Computed values

monoclinic ZrO₂, Mg interstitial defect, each chemical potential set to the energy per atom of the pure element by r2SCAN with HSE06 band edges (remark: a lower state may be missing; not checked against measurements) => formation energy (EF = Eg/2) -0.94 eV, lowest-formation-energy charge state at midgap 2 e
Si(100)-(2×1):H with one H per dimer atom, MoO2Cl2 adsorbed, in-plane cell area 1.18 nm² by optB88-vdW//r2SCAN+rVV10 (remark: not checked against measurements; a lower, reacted state exists) => molecular adsorption energy (negative if bound) -0.53 eV
cubic (B1) Al₀.₆₇Sc₀.₃₃N with 2.08% cation-site Mg and 2.08% anion-site O substitution, fully relaxed Al₃₁Sc₁₆MgN₄₇O supercell, one special quasi-random structure by r2SCAN (remark: not checked against measurements) => lattice parameter a 4.223 Å
wurtzite AlN alloyed with Sc at 8.33% of the cation sites, (0001) film, +3% epitaxial strain, one Al₄₄Sc₄N₄₈ SQS supercell by r2SCAN+rVV10 (remark: not checked against measurements) => lattice parameter a 3.236 Å, lattice constant c 4.870 Å